Computed values

| Crystal | Symmetry | System | Method | Mean atomic volume [A^3/atom] |
|---|---|---|---|---|
| tetragonal NiCoGeSi | P4mm | biaxial ε∥ = +1.5%, (100) plane | DFT-PBEsol | 12 |
| Rb2O6BrCl | Cm | - | DFT-PBEsol | 17 |